aqueous etching reaction in which HF acts with H₃PO₄ to split the Si–N bond of Si(NH₂)₃-NH₂ (a model cluster for Si3N4), extra explicit H2O: 3, etchant: 1 mol/L, preassociated, mechanism: associative; PBE0-D3(BJ)/SMD//B3LYP-D4 (remark: this method missed its lab check); free energy of the pre-reaction complex with respect to the isolated reactants at 25 °C -46.0 kJ/mol; activation free energy from the separated reactants to the first transition state (Si–F bond formation) at 25 °C -12.1 kJ/mol; Gibbs free energy at 25 °C of adduct intermediate Int1 referenced to the infinitely separated reactants -98.5 kJ/mol; second-intermediate free energy referenced to the free reactants (adduct, 25 °C) -90.4 kJ/mol; relative Gibbs energy of TS3 at 25 °C (Si-O bond formation and H transfer, separated reactants = 0) -63.8 kJ/mol; Int3 adduct free energy vs. free reactants (25 °C) -139.3 kJ/mol